DFT results

triclinic K4TlVMo2O12 [P-1, no. 2]
functional: HSE06
calculated E_g (direct): 4.02 eV

hexagonal Ba2ZrNbO6 [P-6m2, no. 187]
functional: HSE06
calculated E_g (direct): 2.32 eV

monoclinic Rb2BeSiTe2Se2 [C2/c, no. 15]
functional: HSE06
calculated E_g (direct): 2.63 eV

monoclinic PdH2S4 [C2/m, no. 12]
functional: r2SCAN+rVV10
calculated E_g (direct): 1.31 eV

trigonal LiAsTeO6 [P321, no. 150]
functional: HSE06
calculated E_g (direct): 3.78 eV
bandgap calculated with spin–orbit coupling (SOC): 3.70 eV

monoclinic LiCuGa2O4 [Pc, no. 7]
functional: HSE06
calculated E_g (direct): 1.73 eV
bandgap calculated with spin–orbit coupling (SOC): 1.59 eV
ρ_calc: 5.00 g/cm^3
E_hull (compound itself excluded from the hull): 66 meV per atom

Ba2InSb2F [P212121]
functional: HSE06
calculated E_g (direct): 1.77 eV
bandgap calculated with spin–orbit coupling (SOC): 1.37 eV

MgCoTi2O6 [R3]
functional: HSE06
calculated E_g (direct): 4.06 eV
ρ_calc: 4.47 g/cm^3
E_hull (compound itself excluded from the hull): 5 meV per atom

KSrAuTe [P4/mmm]
functional: HSE06
calculated E_g (direct): 2.37 eV

orthorhombic Si2ON2 [Aea2, no. 41]
functional: r²SCAN
calculated E_g (direct): 5.96 eV

LaOCl [R-3m]
functional: HSE06
calculated E_g (direct): 5.50 eV

hexagonal YCl2 [P63/mmc, no. 194]
functional: HSE06
calculated E_g (direct): 1.78 eV